First-principles data

PBE0@PBE predicts that cesium oxide (Cs₂O) (#166) (applied [0001]–[11̄00] shear of +4.5%) has a theoretical E_gap of 2.50 eV. In the lab, unstrained Cs2O (R-3m) shows a band gap of 2.0 eV.